DFT results

polar orthorhombic (Pca21) Hf0.5Zr0.5O2 with Ti on 6.25% of the cation sites, (111) film at 0% biaxial strain, one quasi-random Hf15Zr15Ti2O64 cell by LDA (remark: not checked against measurements) => mean static permittivity (at fixed strain) 24.5, static permittivity normal to the film (at fixed strain) 24.5, mean optical permittivity 5.48, static permittivity along the long axis a (at fixed strain) 21.6, static permittivity along b (at fixed strain) 27.3, static permittivity along the polar axis c (at fixed strain) 24.7
TiH2F2 → TiH2F + F (gas phase) by ωB97M-V//ωB97X-D3(BJ) (remark: not checked against measurements; an electronic state is unsure) => bond dissociation energy at 0 K 5.98 eV